Calculated properties

a hydrogen-like model (on r2SCAN+rVV10's band mass) run on Ag2Se3Si [Cmc2_1, No. 36], Ga_{Si} (remark: a hydrogen-like estimate) finished: defect's acceptor level, above the valence-band top = 0.11 eV, defect's deepest level, from the nearer band edge = 0.11 eV
DFT-r2SCAN run on CdMgO4Zn2 [I-42m, No. 121] (remark: no self-trapped carrier was found) finished: hole self-trapping energy = 0.00 eV
DFT-r2SCAN run on Ga24Nb7Sb [P4/mmm, No. 123], (112) surface plane (remark: perhaps lowered by a distortion) finished: surface energy = 0.93 J/m2
r2SCAN+rVV10 run on Bi2Sr [P2_1/m, No. 11] finished: density = 8.28 g/cm³, energy above competing phases = -13 meV/atom, cohesive energy = 3.05 eV/atom, states at Fermi level = 0.24 per eV per atom
DFT-HSE06 run on rhombohedral C60 polymer (C) [R-3m] finished: theoretical band gap = 1.32 eV; vs lab value: C (diamond, Fd-3m): band gap = 5.47 eV (300 K)
r2SCANh run on PbSi53 [F-43m, No. 216] finished: theoretical band gap = 1.09 eV
DFT-r2SCAN run on Al2Au2Th [P4/nmm, No. 129], (101) surface plane finished: work function = 3.38 eV
HSE06+D3 run on CuHg2AlSe4 [I-4] finished: energy of formation = -0.52 eV/atom
r2SCAN+rVV10 run on Cl7Cs3Mg2 [I4/mmm, No. 139] finished: density = 3.38 g/cm³, energy above competing phases = 7 meV/atom, cohesive energy = 3.59 eV/atom
DFT-r2SCAN run on MgTiNi [P4/nmm] finished: bulk modulus = 81 GPa
DFT-r2SCAN run on Hf4N5 [I4/m, No. 87], (100) surface plane finished: work function = 2.19 eV
DD-RSH-CAM with spin-orbit coupling run on ZnInAsTe [Pmn21] finished: theoretical band gap = 1.28 eV
DFT-r2SCAN run on Cu3SbSe3 [Pnma], neutral Cu vacancy, Cu-rich finished: defect formation energy = -0.29 eV
the study of adsorption in HSE06+D4 (starting from r2SCAN's structures) run on Zr5TiN6 [C2/m], (101) surface finished: adsorption energy of S by HSE06+D4 = -3.39 eV
DFT-r2SCAN run on β-silver metavanadate [Cm, No. 8], (100) surface plane finished: surface energy = 0.38 J/m2
DFT-r2SCAN run on Mg2IrGe [P63/mmc] finished: net moment = 0.00 μB/atom
DFT-r2SCAN run on LaO6Tl3 [P2_1/m, No. 11] finished: shear modulus = 29 GPa, Young's modulus = 82 GPa
DFT-r2SCAN run on Mn2Pd3 [I4/mmm], (001) surface finished: work function = 4.60 eV
r2SCAN+U run on double perovskite La2NiO6Ti finished: bulk modulus = 168 GPa
DFT-PBEsol run on cubic garnet Li3Nd3O12Te2 finished: volume = 12.4 Å³/atom
DFT-r2SCAN run on AlC2GaNb4 [P-6m2, No. 187] finished: density = 7.05 g/cm³, energy above competing phases = 4 meV/atom, cohesive energy = 6.51 eV/atom, states at Fermi level = 0.42 per eV per atom
r2SCAN+rVV10 run on BeHfTe [Cmcm, No. 63] finished: volume = 20.0 Å³/atom
DFT-PBEsol run on NbPSe [Immm] finished: bulk modulus = 143 GPa
an optimally tuned hybrid (PBE-based) run on MgS5Zn4 [P3m1, No. 156] finished: tuned share of exact exchange at short range = 42.3 %, spread of the Wannier function that it's tuned on = 1.96 Å²